DFT results

According to HSE06+D3(BJ), an O dangling bond (backed by two Al) with Cl in place of the O near the interface of amorphous Al2O3 on monolayer MoS2 (distance from interface 2 into the amorphous Al₂O₃: 2.0 Å) (remark: one site in one model) has a net spin magnetic moment in charge state 0 of 0.00 μB, a closest-neighbor bond length of the Cl atom, to Al, charge state 0 of 2.200 Å and an IAO partial charge on Cl (charge state 0) of -0.24 e.